* TiFeRhPt (space group I-4m2): r²SCAN (remark: metallic, and in good metals electrons carry most of the heat) bulk over shear modulus 2.50, longitudinal sound speed 5.26 km/s, transverse sound speed 2.69 km/s, mean sound speed 3.01 km/s, Debye temperature 370 K, minimum lattice thermal conductivity 1.0 W/(m K)
* SrCaNF (space group R3m): r²SCAN bulk modulus 66 GPa
* As1 Au1 Sr1 (space group No. 194): HSE computed band gap with spin-orbit coupling 0.00 eV
* Al3 Sc1 Zr12 (space group No. 123): r²SCAN permittivity at 633 nm (ε1) -4.0, permittivity at 633 nm (ε2) 23
* O15 P5 Sb1 (space group No. 11): r2SCAN+rVV10 mean Bader charge (Sb) 3.27 e, mean Bader charge (P) 3.86 e, mean Bader charge (O) -1.51 e
* NaGdBr4 (space group P-1): r2SCAN+rVV10 formation energy -1.99 eV/atom
* Ba3 O9 Pt1 Ru1 Y1 (space group No. 12): HSE computed band gap 1.66 eV
* monazite-type LaAsO4 (space group No. 14): r²SCAN quadrupole coupling size (As) 26.5 MHz, highest NQR line (As) 13.7 MHz